Calculated properties

r²SCAN predicts that the near-interface arsenic dangling bond (backed by two gallium atoms and one aluminum atom) in a stack of Al2O3 on arsenic-terminated GaAs(001) (1.0 Å into the GaAs from interface 2, the lower As-terminated (001) face of GaAs against Al2O3, total charge 0, reaction: As-H → bare As + H on a nearby anion) (remark: one path at one site in one model; not checked against measurements) has a forward barrier height of 1.82 eV, a reverse reaction barrier of 0.47 eV and a reaction energy, ΔE of 1.35 eV. r2SCAN on HSE06 geometries predicts that the point defect S(O) in monoclinic ZrO2 in P21/c (charge -1, spin 1/2, on the O site with 3 Zr at a mean 2.09 Å, about C1 symmetry, nucleus: S with 4 Zr at 2.39 to 3.07 Å and 2 O at 2.69 to 2.72 Å, part of the defect, 2.42 Å from the atom with the most spin) (remark: the isotropic part lacks core polarization) has a ³³S hfcc a_iso of -2.99 MHz and a ³³S axial hyperfine coupling constant b (where A∥ = a + 2b) of -0.12 MHz. DD-PBE0 on HSE06 geometries gives chlorine incorporated on the carbon sublattice next to vanadium incorporated on the silicon sublattice in 4H-SiC in P63mc (4H polytype, charge +1, spin 3/2, on the quasi-cubic site of C and the quasi-cubic site of Si, about Cs symmetry, nucleus: C with 4 Si at 1.87 to 1.89 Å, 5.9 Å from the atom with the most spin) an isotropic HFCC for ¹³C of 9.73 MHz, an anisotropic ¹³C HFC A_aniso (A∥ = A_iso + 2A_aniso) of 0.43 MHz and a net spin within the atom's Voronoi cell of 0.026 electrons. harmonic transition-state theory on rev-vdW-DF2 predicts that O3* → O2* + O* on Ru(0001) precovered with 9.8 O/nm² (supercell area of 1.02 nm²) (remark: this method missed its lab check on clean surfaces' barriers; any barrier to entering the layer is left out; no saddle was found on the path) has a log₁₀ of the reaction probability per gas-surface collision at 300 °C, without blocking by the layer of 0.0. r²SCAN gives a Sb-substituted Si dangling-bond center (two C and one N back-bond neighbors) near the interface of nitrided SiO2 with the (11-20) face of 4H-SiC (Δz = 0.7 Å into 4H-SiC from interface 2) (remark: one site in one model; shallow levels aren't counted) a stable charge state q for all Fermi levels in the 4H-SiC gap of 0.00 e. r²SCAN gives O interstitial defect in the vicinity of the monoclinic HfO2(001)/a-SiO2 interface (distance to interface 2 = 0.1 Å, in a-SiO2, CN(Si) = 2 at q = 0, CN(Si) = 2 at q = -2) (remark: one site in one model; includes a wider rearrangement of the stack; the defect moves or rebonds away from this site; its depth differs with its charge; the same calculation in HSE06 missed its lab check) an effective correlation energy U_eff at charge state -1 of -1.92 eV. HSE06 on r2SCAN+rVV10 geometries predicts that NaCl-type ZnO with 8.33% Na and 8.33% Sc substitution on the cation sublattice (σ = 0, single SQS configuration, Zn40Na4Sc4O48) (remark: this method missed its lab check) has a calculated energy band gap (counting any defect levels) of 3.15 eV. TASK gives an As dangling bond backed by one each of As, Ga and In, with an OH group added, near the interface of Al2O3 on As-terminated In0.5Ga0.5As(001) (in In0.5Ga0.5As, 1.3 Å from the lower As-terminated In0.5Ga0.5As(001)/Al2O3 interface (no. 2)) (remark: one site in one model; shallow levels aren't counted; a lower structure may be missing; the passivant doesn't stay bonded at the defect; the defect moves or rebonds away from this site; its depth differs with its charge) a charge state with the lowest formation energy at every Fermi level in the In0.5Ga0.5As gap of -2 e. r²SCAN gives vanadium incorporated on the magnesium sublattice in MgO (total magnetic moment 1 μB for q = +2 and 2 μB for q = +1) a configuration-coordinate difference ΔQ between the q = +2 and q = +1 equilibrium geometries of 1.13 amu^½ Å and a largest single-atom relaxation between charge states +2 and +1 of 0.14 angstrom. PBEsol on r2SCAN geometries predicts that Mg-for-Pd substitution in amorphous Pd80Si20 (mean across local environments, one per site) (remark: not checked against measurements; a learned potential made the glass; only 1 site gave a value; sites were chosen for an easy hop of the host's atom) has a migration barrier into a neighboring Pd vacancy of 0.24 eV. rev-vdW-DF2 gives an ordered monolayer of the phosphonic acid C10H6F17O3P (R-PO(OH)2 → RPO3H* + ½ H2, R = 1H,1H,2H,2H-perfluorodecyl) on bare (0001)-oriented rhenium surface (1-molecule cell, 2.54 molecules/nm²) (remark: this kind of calculation missed its lab check; such changes were mostly too negative) a ΔWF upon coating of -0.46 eV. r²SCAN gives an O atom (bonded to 1 In, 1 Ga and 2 Zn; 3.44 Å from the defect) at interstitial H (charge +1; as a hydroxyl; nearest metals Zn at 2.5 Å, Zn at 2.5 Å, In at 2.7 Å, In at 2.7 Å and In at 2.7 Å) in amorphous In-Ga-Zn oxide (In:Ga:Zn = 1:1:2) (remark: not checked against measurements; a learned potential made the glass; includes a lasting rearrangement of the glass; without the cell's charged background, about 0.2 eV higher per unit of positive charge; with the core hole its sign may differ) an O 1s XPS binding energy shift (initial-state approximation) referenced to the mean of all O sites in the defect-free film of 0.30 eV and a ΔEB(O 1s, initial state) with respect to the same site in the defect-free cell of 0.22 eV. rev-vdW-DF2//r2SCAN+rVV10 gives the etch step (*Si)2(*SiH)Si• + CH3Cl(g) → (*Si)2(*SiH)SiCl + CH3(g) (the dangling bond taking Cl from CH3Cl) on Si(100)-(2×1), with one H on each dimer atom (1.18 nm² cell) (remark: r2SCAN+rVV10 missed its lab check on barriers; semilocal DFT tends to lower or remove radicals' barriers) an E(TS) − E(adsorbed reactants) of 0.25 eV, a barrier height relative to the separated reactants of 0.00 eV, an E(TS) − E(adsorbed products) of 0.47 eV and a largest forward energy span between any two states of the reaction profile, including desorption of 0.25 eV. DFT-LDA gives two MoSSe layers stacked halfway between AbA BcB and AbA CaC, the top one S-Mo-Se and the bottom one Se-Mo-S from below (at 2 GPa vertical pressure, sites listed from the bottom up, capitals for anions) (remark: not checked against measurements) a GSFE (enthalpy) w.r.t. AbA BcB stacking of 35.41 meV per unit cell and a vertical distance between the nearest atomic planes of adjacent layers of 2.790 angstrom. r²SCAN predicts that a Zn atom (bonded to 5 O; 2.98 Å from the defect) at interstitial H (charge +1; as a hydroxyl; nearest metals In at 2.6 Å, In at 2.6 Å, In at 2.6 Å, Zn at 2.7 Å and Zn at 3.0 Å) in a-InGaZnO4 cooled at a rate of 3 × 10¹² K/s (remark: not checked against measurements; a learned potential made the glass; without the cell's charged background, about 0.2 eV higher per unit of positive charge; with the core hole its sign may differ) has a Zn 1s XPS binding energy shift (initial-state approximation) referenced to the mean of all Zn sites in the defect-free film of -0.10 eV and a ΔEB(Zn 1s, initial state) with respect to the same site in the defect-free cell of 0.03 eV. DD-r2SCAN gives the point defect W(Hf) in ferroelectric orthorhombic HfO2 (total magnetic moment 2 μB for q = 0 and 3 μB for q = -1) a configuration-coordinate difference ΔQ between the q = 0 and q = -1 equilibrium geometries of 4.32 amu^½ Å and a largest single-atom relaxation between charge states 0 and -1 of 0.30 angstrom. r²SCAN predicts that an O atom (of a hydroxyl; neighbours In at 2.22 Å (which has 6 O), In at 2.24 Å (5 O), In at 2.41 Å (4 O); H at 0.989 Å; 0.99 Å from the defect) at interstitial H (charge -1; as a hydroxyl; nearest metals Ga at 2.4 Å, In at 2.5 Å, In at 2.6 Å, In at 2.6 Å and In at 2.9 Å) in indium gallium oxide (amorphous, 2 In per 1 Ga) (remark: such values missed their lab check; a learned potential made the glass; it may ionize in a larger cell; metals trap two of the electrons, and in HSE06 such forms are almost never as stable as charge +1) has a ¹⁷O QCC (C_Q) of -4.42 MHz and a η (EFG) of 0.10. optB86b-vdW on r2SCAN geometries gives silver diffusion via vacancies in TiSi in Pnma (Si-site substitution plus Si vacancy, b < c < a cell convention) (remark: not checked against measurements; an upper bound; activation energies built on it missed their lab check) an Em along [100] of 2.84 eV, an upper limit on the migration energy for diffusion in all three dimensions of 2.87 eV and an energy of the highest solute–vacancy exchange transition state above the lowest-energy solute–vacancy pair of 2.40 eV. HSE gives the point defect Zr(Ga) in ordered Ga0.875Al0.125As in F-43m (ordered-alloy host, Wyckoff position 24g, coordinated by 4 As atoms (mean bond length 2.46 Å)) a Zr–As nearest-neighbour bond length for charge +1 of 2.58 angstrom and a displacement of Zr from the lattice site in charge state +1 of 0.12 angstrom. ωB97M-V//ωB97X-D3(BJ) gives the gas-phase protolysis WH2Cp2 + HBr → WHCp2Br + H2 a transmission coefficient κ (Eckart tunneling, highest TS, 100 °C) of 1.3, a transmission coefficient κ (Eckart tunneling, highest TS, 200 °C) of 1.2, a transmission coefficient κ (Eckart tunneling, highest TS, 300 °C) of 1.1 and a transmission coefficient κ (Eckart tunneling, highest TS, 400 °C) of 1.1. HSE gives V_O–S complex near the a-Al2O3/a-SiO2 interface (a-Al2O3 side of interface 1, d = 0.6 Å) (remark: one site in one model; its depth differs with its charge) a net spin moment of the cell at charge +2 of 0.00 μ_B, a shortest bond distance from the S atom, to a neighbouring O, charge state +2 of 1.685 angstrom and an atomic charge of S in the intrinsic atomic orbital basis, charge state +2 of 0.13 e. HSE06-D3//r2SCAN+rVV10 gives CO2 adsorbed on Ge(100)-(2×1), with one H on each dimer atom (coverage 0.78 per nm², intact) (remark: not checked against measurements) an adsorbate binding energy Eb (more negative = stronger binding) of -0.20 eV. ωB97M-V//ωB97X-D3(BJ) gives gaseous Pt(CO)3(CNMe) (name: tricarbonyl(methyl isocyanide)platinum) a Pt 5d contribution to the hole orbital after ionisation without geometry relaxation of 50 %, a C 2p contribution to the hole orbital after ionisation without geometry relaxation of 21 %, a C 2s contribution to the hole orbital after ionisation without geometry relaxation of 14 %, an O 2p contribution to the hole orbital after ionisation without geometry relaxation of 10 %, a fraction of the vertically ionized orbital outside the occupied free-atom shells of 6 % and a hole-orbital RMS radius (vertical ionisation) of 1.7 angstrom. rev-vdW-DF2 predicts that gaseous Fe(C11H5F6N3)(hfac)2 (C11H5F6N3 has SMILES FC(F)(F)c1cc(C(F)(F)F)nc(-c2ccccn2)n1) (from the P21/c crystal, 4 f.u. per primitive cell) has a permanent dipole moment of 7.02 D, an average Fe–O bond length of 2.038 angstrom and an average Fe–N bond length of 2.145 angstrom. ωB97X-D3(BJ) predicts that gaseous Cu(nacnac)(N2) (name: (N,N'-dimethyl-2,4-pentanediiminato)(dinitrogen)copper) has a shortest centre–ligand Cu–N bond distance of 1.878 angstrom, a longest Cu(center)–N(ligand) distance of 1.931 angstrom, a min ∠N-Cu-N of 103 degrees and a largest nitrogen–copper–nitrogen bond angle of 128 degrees. RPBE//r2SCAN+rVV10 predicts that the reaction Zr* + 4 F* + 4 CH3COOH(g) → Zr(CH3COO)4(g) + 4 HF(g) at the added Zr atom (originally bonded to 6 F) on β-ZrF4(100) + 1 ZrF4 unit (1.54 nm² supercell) (remark: r2SCAN+rVV10 missed its lab check on which materials etch) has an overall reaction energy, normalised to the number of atoms removed of 1.33 eV. r²SCAN gives an O atom (bonded to 2 Ga; 3.89 Å from the defect) at interstitial H (charge +1; as a hydroxyl; nearest metals Ga at 2.4 Å, Ga at 2.5 Å, Ga at 2.6 Å, In at 2.8 Å and Ga at 2.8 Å) in indium gallium oxide (amorphous, 1 In per 5 Ga) (remark: not checked against measurements; a learned potential made the glass; without the cell's charged background, about 0.2 eV higher per unit of positive charge; with the core hole its sign may differ) an O 1s XPS binding energy shift (initial-state approximation) referenced to the mean of all O sites in the defect-free film of -0.92 eV and a ΔEB(O 1s, initial state) with respect to the same site in the defect-free cell of 0.10 eV. PBEsol on r2SCAN geometries gives an extra Y atom in amorphous fluorosilicate glass (SiOF) with 7% F (cell average, taking the minimum-energy configuration from each cell) (remark: not checked against measurements; the glass is a bond-switching model) an ε(3+/+) − Ev of 1.81 eV. RPBE//rev-vdW-DF2 predicts that MoOCl4* → MoCl4* + O* on H-precovered, Si-terminated Mo3Si(110) (14.8 H/nm²) (supercell area of 1.35 nm²) (remark: the saddle has no imaginary mode on a rigid slab; the layer rearranges into a higher form than its reference, and a lower one may exist; the saddle is mainly another motion than the bond's breaking) has a change in transition-state energy from the clean surface, with both energies relative to the gas of 0.98 eV. RPBE//r2SCAN+rVV10 predicts that the reaction Cl* + H* → HCl(g) (recombinative desorption) at two bonded surface atoms (In-Cl and N-H) on otherwise adsorbate-free InN(10-10) surface (1.61 nm² supercell) (remark: r2SCAN+rVV10 missed its lab check on barriers; no saddle was found) has an activation energy of 2.67 eV. rev-vdW-DF2 gives the dissociation of adsorbed HCOOH into adsorbed HCO and adsorbed OH on Ir(211) bearing 1.6 acetylacetonate ligands per nm² (1.82 nm² cell, acac: acetylacetonate) (remark: this method missed its lab check on clean surfaces' barriers; the layer has a lower arrangement that the search missed; counts from the reactant's rearranged layer; the top may be too high, as its layer is in a higher form than the reactant's; the search may have missed a lower arrangement of the layer; any barrier to entering the layer is left out) an Ea,app (from the gas-phase reactant) of -0.33 eV. r2SCAN-D4//rev-vdW-DF2 gives solid Rh(C6H8)(C5H4Me) (C6H8 has SMILES C1=CCCC=C1) (molecular solid, space group: P21/c, formula units per primitive cell: 4, packing: hypothetical, from the Ir analog) (remark: the same calculation in rev-vdW-DF2 missed its lab check on differences between like compounds; melting and decomposition are ignored; this method overstates metal-organics' vapor pressures, on average over tenfold) a decadic logarithm of the saturation pressure p_sat in Pa at 25 °C of 1.1, a decadic logarithm of the saturation pressure p_sat in Pa at 75 °C of 3.3, a decadic logarithm of the saturation pressure p_sat in Pa at 125 °C of 4.9 and a sublimation temperature T_sub at a vapour pressure of 1 mmHg of 320 K.